DFT results

AM05 run on Hg₃Mg₃SeS₅ in Cm, No. 8 finished: calculated band gap E_g = 0.8 eV
HSE06@PBE run on YKO₂ in R3̄m, No. 166 finished: calculated band gap E_g = 5.8 eV
HSEsol run on SnTiS₂TeSe, two-dimensional structure finished: calculated band gap E_g = 0.0 eV
DFT-LDA run on Sn₂Si₂SO₇ in Cm, No. 8 finished: calculated band gap E_g = 0.5 eV
HSE06@PBE run on HfO₂(100) in P4₂/nmc, No. 137, 7.2-Å-thick slab finished: calculated band gap E_g = 5.6 eV; vs lab value: bulk HfO2 (phase not stated): band gap = 5.8 eV
PBE+D4 run on ordered HgS₀.₅Se₀.₅(112̄0) in P3m1, No. 156, 8.7-Å-thick slab finished: calculated band gap E_g = 0.9 eV
HSE06 hybrid DFT run on Li2Al2SeS3 in Pm finished: calculated band gap E_g = 2.6 eV
PBE+D3(BJ) run on ordered Ge₀.₇₅Sn₀.₂₅(101̄0) in P3̄m1, No. 164, 10.8 Å layer with hydrogen surface passivation finished: calculated band gap E_g = 0.3 eV